First-principles data

Formula  Space group  Case  Theory  Remark  Result
Ge3TeSeS4  -  sheet  LDA  doubtful  electron work function 5.53 eV
monoclinic Co2FeGe4  C2/m  under biaxial strain of +2.4% in the (001) plane, other dimensions fixed  PBEsol  -  net magnetic moment μ 0.12 μ_B/atom
orthorhombic C5H3I2N  Fmm2  -  HSE06+D3  -  maximum first-shell bond length around carbon 1.386 angstrom
double perovskite Ba2YSbO6  Fm-3m  -  SCAN+rVV10  doubtful  mh* (harmonic average over directions) 1.356 mₑ
orthorhombic InCu2Mn6  Immm  -  SOGGA11  not the ground state; doubtful  mean density of states in a window of roughly ±0.2 eV centred on EF 0.960 states/eV per atom
monoclinic CoB2O4  C2/c  up-up-down-down spin configuration  N12  -  net magnetic moment μ 0.00 μ_B/atom
tetragonal Li2CdSiTe4  I-42m  -  PET-OMat-S (machine-learned potential)  without LO-TO splitting  maximum zone-center phonon frequency (no LO-TO splitting) 362 1/cm
orthorhombic Ga2Pd5Sr  Immm  under biaxial strain of +2.4% in the (100) plane, other dimensions fixed  r2SCAN  -  mean density of states in a window of roughly ±0.2 eV centred on EF 0.300 states/eV per atom; energy relative to the unstrained structure 15.91 meV/atom; average in-plane stress (σxx + σyy)/2 (tensile > 0) 5.519 GPa